Compound; Symmetry; Theory; Calculated minimum direct energy gap [eV]; measured
MgY2Te4; P-6m2; MS2; 1.339; -
Cu2O; Pn-3m; HSEsol; 2.101; band gap 2.17 eV (300 K, direct)